DFT results

triclinic Cs₂SbSnH (space group No. 2), silicon-for-antimony substitution (Si_Sb), site fraction 1/6
functional: PBE0
total spin moment per cell: 1 Bohr magnetons
highest spin magnetic moment among all atomic sites: 0.182 Bohr magnetons

stannite CFTS, zinc-for-copper substitution (Zn_Cu), site fraction 1/8
functional: BEEF-vdW
remark: not the ground state
total spin moment per cell: 15.01 Bohr magnetons
highest spin magnetic moment among all atomic sites: 3.080 Bohr magnetons

orthorhombic MgY₂O₄ (space group No. 74), zirconium-for-yttrium substitution (Zr_Y) (6-fold site), site fraction 1/8
functional: r²SCAN
remark: doubtful
total spin moment per cell: 0.000 Bohr magnetons
highest spin magnetic moment among all atomic sites: 0.000 Bohr magnetons

monoclinic GeSi₃ (space group No. 6), neutral silicon vacancy (V_Si) (site 11 of 12), simulation box of 32 atoms
functional: r²SCAN
remark: doubtful
total spin moment per cell: 0.274 Bohr magnetons
highest spin magnetic moment among all atomic sites: 0.036 Bohr magnetons

rhombohedral potassium metaborate (KBO₂) (space group No. 167), silicon-for-boron substitution (Si_B), site fraction 1/12
functional: r²SCAN
total spin moment per cell: 1 Bohr magnetons
highest spin magnetic moment among all atomic sites: 0.060 Bohr magnetons

Pt3Ni5 (space group R3m), Ag substituting for Ni (site 3 of 5), 5% Ag
functional: PBEsol
remark: doubtful: differences from other cells or methods may come from unequal k-meshes, smearings or other settings
total spin moment per cell: 15.96 Bohr magnetons

rhombohedral nickel oxide (NiO) (space group No. 166), silicon-for-nickel substitution (Si_Ni), site fraction 1/14
functional: SOGGA
remark: doubtful: the moment doesn't fit the electron count, so bands are partly filled on this k-mesh
total spin moment per cell: 0.701 Bohr magnetons
highest spin magnetic moment among all atomic sites: 1.244 Bohr magnetons

tetragonal BeHgGeSe₄ (space group No. 82), neutral mercury vacancy (V_Hg), simulation box of 35 atoms
functional: vdW-DF2
remark: doubtful: the moment doesn't fit the electron count, so bands are partly filled on this k-mesh
total spin moment per cell: 1.851 Bohr magnetons
highest spin magnetic moment among all atomic sites: 0.187 Bohr magnetons

tetragonal strontium orthostannate (Sr₂SnO₄) (space group No. 138), ruthenium-for-strontium substitution (Ru_Sr), site fraction 1/8
functional: EV93
total spin moment per cell: 4 Bohr magnetons
highest spin magnetic moment among all atomic sites: 3.112 Bohr magnetons

GaAl2N2P (space group P1), neutral Al vacancy (site 2 of 4), 24-atom cell
functional: OFR2
remark: doubtful
total spin moment per cell: 0.500 Bohr magnetons
highest spin magnetic moment among all atomic sites: 0.209 Bohr magnetons

tetragonal Ba₂IrCuO₆ (space group No. 87), neutral hydrogen interstitial defect (Hᵢ), simulation box of 30 atoms
functional: HSE06
remark: not the ground state
total spin moment per cell: 11 Bohr magnetons
highest spin magnetic moment among all atomic sites: 1.377 Bohr magnetons

3R-LaCuO₂, cadmium-for-lanthanum substitution (Cd_La), site fraction 1/8
functional: r²SCAN
total spin moment per cell: 1 Bohr magnetons
highest spin magnetic moment among all atomic sites: 0.096 Bohr magnetons

titanite-type CaAlSiO₄F, antimony-for-silicon substitution (Sb_Si), site fraction 1/4
functional: LDA
total spin moment per cell: 1 Bohr magnetons
highest spin magnetic moment among all atomic sites: 0.288 Bohr magnetons

rhombohedral Ge₂ZrTiO₆ (space group No. 160), aluminum-for-germanium substitution (Al_Ge) (site 2 of 2), site fraction 1/6
functional: r²SCAN
total spin moment per cell: 1.001 Bohr magnetons
highest spin magnetic moment among all atomic sites: 0.236 Bohr magnetons

scrutinyite (lead dioxide), iron-for-lead substitution (Fe_Pb), with 12.5% iron
functional: MS1
remark: doubtful: the moment doesn't fit the electron count, so bands are partly filled on this k-mesh
total spin moment per cell: 2.344 Bohr magnetons
highest spin magnetic moment among all atomic sites: 1.816 Bohr magnetons

orthorhombic In₅Al₂PAs₆ (space group No. 44), neutral hydrogen interstitial defect (Hᵢ), simulation box of 28 atoms
functional: r²SCAN
remark: doubtful: the moment doesn't fit the electron count, so bands are partly filled on this k-mesh
total spin moment per cell: 0.667 Bohr magnetons
highest spin magnetic moment among all atomic sites: 0.038 Bohr magnetons

orthorhombic nickel orthovanadate (Ni₃V₂O₈) (space group No. 64), zirconium-for-vanadium substitution (Zr_V), site fraction 1/4
functional: MS1
total spin moment per cell: 11 Bohr magnetons
highest spin magnetic moment among all atomic sites: 1.644 Bohr magnetons

monoclinic K₄AuCuAs₂ (space group No. 12), magnesium-for-gold substitution (Mg_Au), site fraction 1/4
functional: HSE06
remark: doubtful
total spin moment per cell: 0.500 Bohr magnetons
highest spin magnetic moment among all atomic sites: 0.020 Bohr magnetons

trigonal In₅AlN₅As (space group No. 156), neutral indium vacancy (V_In) (site 4 of 5), simulation box of 36 atoms
functional: r²SCAN
remark: doubtful: a label or description may not fit the structure that was computed
total spin moment per cell: 0.123 Bohr magnetons
highest spin magnetic moment among all atomic sites: 0.021 Bohr magnetons

Sn3GeSi6 (space group Cm), Bi substituting for Si (site 3 of 6), 1 in 18
functional: r²SCAN+D3(BJ)
remark: doubtful
total spin moment per cell: 0.375 Bohr magnetons
highest spin magnetic moment among all atomic sites: 0.040 Bohr magnetons

Mg2SiO4 (space group P-3m1), Ag substituting for Si, 1 in 4
functional: BLYP
total spin moment per cell: 1 Bohr magnetons
highest spin magnetic moment among all atomic sites: 0.652 Bohr magnetons

trigonal Na₂RuF₆ (space group No. 162), rubidium-for-sodium substitution (Rb_Na), site fraction 1/6
functional: HSE06
total spin moment per cell: 6 Bohr magnetons
highest spin magnetic moment among all atomic sites: 1.381 Bohr magnetons

orthorhombic YCuPbS₃ (space group No. 62), antimony-for-lead substitution (Sb_Pb), site fraction 1/8
functional: vdW-DF-cx
total spin moment per cell: 1 Bohr magnetons
highest spin magnetic moment among all atomic sites: 0.618 Bohr magnetons

cubic Sr₂RuAlO₆ (space group No. 225), neutral strontium vacancy (V_Sr), simulation box of 40 atoms
functional: r²SCAN
remark: not the ground state
total spin moment per cell: 10 Bohr magnetons
highest spin magnetic moment among all atomic sites: 1.670 Bohr magnetons

rhombohedral CaMnIn₄Se₈ (space group No. 160), silicon-for-indium substitution (Si_In) (6-fold site), site fraction 1/8
functional: HSE03
total spin moment per cell: 9.59 Bohr magnetons
highest spin magnetic moment among all atomic sites: 4.498 Bohr magnetons

cubic pyrochlore calcium pyrotantalate, phosphorus-for-oxygen substitution (P_O) (next to 2 Ta), site fraction 1/28
functional: r²SCAN
total spin moment per cell: 1 Bohr magnetons
highest spin magnetic moment among all atomic sites: 0.455 Bohr magnetons

tetragonal Cs₂CaH₄ (space group No. 139), neutral hydrogen vacancy (V_H) (1-fold site), simulation box of 35 atoms
functional: PBEsol
total spin moment per cell: 1 Bohr magnetons
highest spin magnetic moment among all atomic sites: 0.033 Bohr magnetons

škáchaite (CaCoC₂O₆), neutral carbon vacancy (V_C), simulation box of 40 atoms
functional: r²SCAN
remark: doubtful: the moment doesn't fit the electron count, so bands are partly filled on this k-mesh
total spin moment per cell: 14.23 Bohr magnetons
highest spin magnetic moment among all atomic sites: 2.739 Bohr magnetons

monoclinic Rb₂NaInI₄ (space group No. 10), zinc-for-indium substitution (Zn_In), site fraction 1/4
functional: r²SCAN
total spin moment per cell: 1 Bohr magnetons
highest spin magnetic moment among all atomic sites: 0.547 Bohr magnetons

rhombohedral FeCo₃PtNi₃ (space group No. 166), neutral iron vacancy (V_Fe), simulation box of 32 atoms
functional: r²SCAN
remark: doubtful
total spin moment per cell: 41.52 Bohr magnetons

orthorhombic Cd₂HgZnSe₄ (space group No. 38), neutral mercury vacancy (V_Hg), simulation box of 32 atoms
functional: r²SCAN
remark: doubtful: the moment doesn't fit the electron count, so bands are partly filled on this k-mesh
total spin moment per cell: 0.661 Bohr magnetons
highest spin magnetic moment among all atomic sites: 0.132 Bohr magnetons

Ti2Pt2GaSb (space group I-42d), V substituting for Ti, 1 in 8
functional: r²SCAN+rVV10
total spin moment per cell: 1 Bohr magnetons
highest spin magnetic moment among all atomic sites: 1.540 Bohr magnetons